At the r2SCAN+rVV10 level, an unsupported 8-cation-layer (101) slab cleaved from ferroelectric o-HfO2 (Pca21) (polarized along c, with F⁻ and H⁺ adsorbed on the positive and negative surfaces respectively, each at a coverage of 1 per 36 Å²) (remark: not checked against measurements) shows an interlayer relaxation between cation layers 1 and 2 relative to the bulk (numbered from the positive polar surface) of -8.8 %, an interlayer relaxation between cation layers 2 and 3 relative to the bulk (numbered from the positive polar surface) of 0.8 %, an interlayer relaxation between cation layers 3 and 4 relative to the bulk (numbered from the positive polar surface) of 0.0 %, an interlayer relaxation between cation layers 4 and 5 relative to the bulk (numbered from the positive polar surface) of 0.5 %, an interlayer relaxation between cation layers 5 and 6 relative to the bulk (numbered from the positive polar surface) of -1.8 % and an interlayer relaxation between cation layers 6 and 7 relative to the bulk (numbered from the positive polar surface) of 5.4 %.
At the r²SCAN level, an O atom (bonded to 3 In at 2.04 to 2.07 Å) in indium gallium oxide (amorphous, 3 In per 1 Ga) (quenched structure 3, no defects) (remark: such values missed their lab check; a learned potential made the glass) shows a ¹⁷O quadrupolar coupling constant C_Q of 5.71 MHz and an electric field gradient asymmetry parameter of 0.23.
According to r2SCAN+rVV10, an unsupported 6-cation-layer Hf0.5Zr0.5O2 (112) slab cleaved from the tetragonal P42/nmc phase (Miller indices referred to a 3.6 × 3.6 × 5.2 Å cell, alternating Hf and Zr planes, clean surface) (remark: not checked against measurements; the film left that phase as it relaxed, and what it became depends on the search; the k-mesh can miss a band edge) has a VBM depth below the mean vacuum level of the two faces of 5.88 eV, a χ (mean of both faces) of 1.83 eV and a calculated Eg (counting any surface states) of 4.05 eV.
According to HSE, B on C's site next to F on C's site in 4H-SiC (P63mc) (4H polytype, charge +1, spin 1/2, on the quasi-cubic site of C and the quasi-cubic site of C, about C1 symmetry, nucleus: Si with 4 C at 1.87 to 1.90 Å, 3.12 Å from the atom with the most spin) (remark: this charge is never the stable one) has a N↑ − N↓ in the atom's Voronoi cell of 0.017 electrons, a s-projected spin magnetization within the atom's PAW sphere of 0.010 electrons, a PAW-sphere p spin population of the atom of 0.002 electrons and an atomic d spin population ρd (PAW sphere) of 0.001 electrons.
At the detailed balance with unit sticking on r2SCAN+rVV10//rev-vdW-DF2 level, NiCp(NO) adsorbed on Ni/Si-terminated NiSi(010) (axes b < a < c) (remark: the same calculation in rev-vdW-DF2 missed its lab check on binding energies) shows a lg(k_des/s⁻¹) at T = 200 °C of -17.5, a lg(k_des/s⁻¹) at T = 300 °C of -11.4 and a lg(k_des/s⁻¹) at T = 400 °C of -7.2.
At the DD-r2SCAN level, Li on Ga's site next to Li on Ga's site in beta-Ga2O3 (C2/m) (in its lowest form at each charge) (remark: the supercell may bias an open shell's anisotropy; not checked against measurements) shows a min eig(Pij), elastic dipole tensor, q = -1, EF − E_VBM = 0 (positive for expansion) of -4.1 eV, a second-largest principal value of the elastic dipole tensor Pij at q = -1 with the Fermi level at the valence band edge (positive sign for expansion) of 5.2 eV and a largest principal elastic dipole component, q = -1, Fermi level referenced to and set at the VBM (positive sign for lattice dilation) of 16.3 eV.
At the HSE06 ΔSCF on r2SCAN geometries level, an In atom (with a share of the trapped electrons; neighbours O at 2.02, 2.08, 2.13 and 2.44 Å; nearest metal Zn at 2.72 Å; 2.02 Å from the defect) at an O vacancy (charge 0; the missing O was bonded to 1 In and 3 Zn; nearest metals Zn at 1.5 Å, Zn at 1.6 Å, In at 2.0 Å, Zn at 3.1 Å and Ga at 3.6 Å) in amorphous InGaZnO_x (In/Ga/Zn molar ratio 2/1/2) (remark: not checked against measurements; a learned potential made the glass) shows a ΔBE(In 3d) relative to the In mean in the defect-free film of -0.23 eV.
According to r2SCAN+rVV10, wurtzite ZnO with Ca on 8.33% of the cation sites ((0001) film at +2% biaxial strain, one quasi-random Zn44Ca4O48 cell) has a density ρ of 5.381 g/cm3, an effective polar phonon frequency perpendicular to the c axis of 389 cm-1 and an effective polar-mode frequency along the c-axis of 340 cm-1.
According to LAK on r2SCAN geometries, a Zn atom (bonded to 4 O; 3.35 Å from the defect) at interstitial H (charge -1; as a hydroxyl; nearest metals Zn at 2.5 Å, Ga at 2.6 Å, Zn at 2.6 Å, Ga at 2.8 Å and In at 2.8 Å) in a-InGaZnO4 (cooling rate 270 K/ps) (remark: such values missed their lab check; a learned potential made the glass; it may ionize in a larger cell; metals trap two of the electrons, and in HSE06 such forms are almost never as stable as charge +1) has a ⁶⁷Zn quadrupolar coupling constant C_Q of 19.5 MHz.
According to harmonic transition-state theory on rev-vdW-DF2, the reaction MoHCp(CO)* → MoCp(CO)* + H* on Mo(110) (remark: this method missed its lab check on barriers; close to its periodic image, so may depend on the cell's size) has a log10 of the reverse reaction rate per site in s⁻¹ at unit coverages and 300 °C of 10.4.
At the r²SCAN level, an In atom (bonded to 5 O; 2.75 Å from the defect) at interstitial H (charge -1; as a hydroxyl; nearest metals Zn at 2.5 Å, In at 2.7 Å, In at 2.7 Å, In at 2.9 Å and Ga at 3.1 Å) in amorphous InGaZnO_x (In/Ga/Zn molar ratio 4/2/3) (remark: such values missed their lab check, which had only other elements; a learned potential made the glass; it may ionize in a larger cell; metals trap two of the electrons, and in HSE06 such forms are almost never as stable as charge +1) shows a ¹¹⁵In quadrupolar coupling constant C_Q of 217 MHz and an electric field gradient asymmetry parameter of 0.33.
At the rev-vdW-DF2 level, an adlayer of atomic C on Al/Ir-terminated IrAl(110) (1.02 nm² cell) shows a work function at an adsorbate density of 5.9 nm⁻² of 5.34 eV and an adsorbate Bader charge, averaged over the adlayer, at 5.9 adsorbates/nm² of -1.12 e.
According to r2SCAN ΔSCF on r2SCAN+rVV10 geometries, an N atom (in C6H23HfN6Ti; bonded to 2 H and Hf; accepting an H bond from N) of the adsorbed product of the step Hf-N-H* + Ti(NMe2)4 → Hf-N-Ti(NMe2)3* + HNMe2 (earlier: HfCl4 binds at N-H and loses Cl as HCl, then NH3 replaces the grafted group's Cl with NH2, releasing HCl (three times)) on β-Si3N4(0001) with 6.0 NH2 and 6.0 NH per nm² (coverage 0.67 per nm²) (remark: not checked against measurements; the product may have lower forms) has a ΔBE(N 1s) vs. gas-phase NH3 (reference N bonded to 3 H) of -4.67 eV, an initial-state part of BE(N 1s) − BE(1s of N bonded to 3 H in NH3 gas) of -1.92 eV and a final-state component ΔE_final of the N 1s shift from N bonded to 3 H in NH3 gas of -2.75 eV.
According to RPBE, AlAs (F-43m) (tensile loading in the [110] direction, uniaxial stress state) has a σ_true (tension, ε = 30%) of 12.9 GPa.
At the ωB97M-V//ωB97X-D3(BJ) level, the gas-phase dissociative ionization e⁻ + GaCl2(SMe) → GaCl(SMe) + Cl⁺ + 2 e⁻ (remark: not checked against measurements) shows a thermochemical threshold at 0 K of 17.21 eV.
At the DD-PBE0 on HSE06 geometries level, Fe on Ga's site in wurtzite GaN (P63mc) (charge 0, spin 5/2, about C3v symmetry, nucleus: Fe with 4 N at 1.96 to 1.97 Å, part of the defect and with the most spin) shows a N↑ − N↓ in the atom's Voronoi cell of 4.068 electrons.
According to B2GP-PLYP-D3(BJ)//ωB97X-D3(BJ), gaseous Co(NO) (name: nitrosylcobalt) (remark: not checked against measurements; a ground state's spin is unsure; lacks the spin-orbit correction) has an adiabatic electron affinity Eea of 1.49 eV.
At the rev-vdW-DF2 on r2SCAN+rVV10 geometries level, one Xe atom in densified amorphous SiO2 (at one cell's lowest site, centred 2.77 Å from the nearest atom of the undisturbed glass, closest contact Xe to O 3.00 Å) (remark: not checked against measurements; the glass is a bond-switching model) shows an energy of solution from the gas phase (negative if energetically favourable) of 0.88 eV.
According to optB88-vdW//r2SCAN+rVV10, the reaction [C4H9O3P]H* + Hf(NMe2)4 → [C4H9O3P]Hf(NMe2)3* + HNMe2 (Hf(NMe2)4 = tetrakis(dimethylamido)hafnium) at a full inhibitor layer of butylphosphonic acid (bound by BuPO3H2 → PC4H10O3* + ½ H2; 5.6 per nm²) on bare TiN(100) (1.78 nm² cell) (remark: not checked against measurements; from a constrained structure, not a true saddle) has a ΔE‡ relative to the separated reactants of 6.21 eV.
At the rev-vdW-DF2 level, CH3Cl* on Si-terminated NbSi2(10-12) (remark: this method missed its lab check on binding energies) shows an adsorption free energy in the harmonic approximation at 200 °C and 10 Pa of 0.70 eV, an adsorption free energy in the harmonic approximation at 300 °C and 10 Pa of 0.92 eV and an adsorption free energy in the harmonic approximation at 400 °C and 10 Pa of 1.13 eV.
According to HSE06 ΔSCF on r2SCAN geometries, amorphous In-Ga-Zn oxide (In:Ga:Zn = 1:3:6) (defect-free, quenched sample 3) (remark: such values missed their lab check; a learned potential made the glass) has a change in the mean O 1s − In 3d binding energy difference relative to crystalline In2O3 of 0.21 eV, an average O 1s − Ga 2p core-level binding energy difference minus that of crystalline β-Ga2O3 of -0.26 eV and a change in the mean O 1s − Zn 2p binding energy difference relative to crystalline ZnO of -0.21 eV.
At the ωB97M-V//ωB97X-D3(BJ) level, the gas-phase dissociative ionization e⁻ + SnCl2(NMe2)2 → SnCl(NMe2)2 + Cl⁺ + 2 e⁻ (remark: not checked against measurements) shows a thermochemical threshold at 0 K of 16.70 eV.
At the r2SCAN+rVV10 level, AlN(10-10), with one F on each top Al and one H on each top N, after replacing 4.3 N per nm² by 3 F each (0.93 nm² cell) (remark: a rebuilt layer, which a real surface needn't reach; from a provisional projection) shows an average F-Al ICOHP for added F bonded to 2 Al (at least one of them more than 0.6 Å above the F) of -5.04 eV and a mean ICOBI per F–Al bond for added F coordinated to 2 Al and lying more than 0.6 Å below at least one of them of 0.37.
At the r2SCAN+rVV10//rev-vdW-DF2 level, hydrogen abstraction from N2H4* by acac*, yielding NH2NH* and Hacac*, on Ru(10-11) (Hacac: acetylacetone (enol), acac: acetylacetonate) (remark: the same calculation in rev-vdW-DF2 missed its lab check; the barrier may be too low, as DFT didn't follow the whole path) shows an activation energy Ea (reference: reactants adsorbed separately) of 0.92 eV.